DFT results

isolated neutral Kr–Ag atom pair, most stable electronic state found, E = 0 for the dissociated atoms
functional: scalar-relativistic PBE0
remark: not checked against measurements
interaction energy ΔE_int at 2.2 Å: 1.493 eV
interaction energy ΔE_int at 2.4 Å: 0.732 eV
interaction energy ΔE_int at 2.6 Å: 0.371 eV
interaction energy ΔE_int at 2.8 Å: 0.193 eV
interaction energy ΔE_int at 3 Å: 0.100 eV

a-InGaZnO₄ (cooling rate 3 K/ps), O atom (neighbours Ga at 1.88 Å (which has 4 O), Zn at 2.00 Å (3 O), Zn at 2.10 Å (4 O), In at 2.18 Å (5 O); 2.97 Å from the defect) at an O vacancy (charge +2; the missing O was bonded to 1 In, 1 Ga and 2 Zn; nearest metals Zn at 2.2 Å, In at 2.5 Å, Ga at 2.7 Å, Zn at 3.0 Å and In at 3.5 Å)
functional: LAK on r²SCAN geometries
remark: such values missed their lab check; a learned potential made the glass; includes a lasting rearrangement of the glass
¹⁷O QCC (C_Q): -2.19 MHz
quadrupolar asymmetry parameter ηQ: 0.54